Computed values

Calculations on (H3O)NO3·2H2O (P212121, no. 19) with r2SCAN+rVV10 yield an electron effective mass me* along the b direction of 2.9 m_0 and an electron effective mass me* along the a direction of 13 m_0. Calculations on Sr3Sc2(SeO3)6 (R-3c) with DFT-r2SCAN yield an electron effective mass in the ab plane of 6.6 m_0 and an electron m* (∥ c) of 5.5 m_0. Calculations on CsGeVCl6 (P312) with r2SCAN+U+rVV10 yield an electron effective mass in the ab plane of 4.6 m_0. Calculations on Li2NpO3 (Cmmm, no. 65) with DFT-r2SCAN yield an electron m* (∥ c) of 2.8 m_0, an electron effective mass me* along the b direction of 20 m_0 and an electron effective mass me* along the a direction of 45 m_0.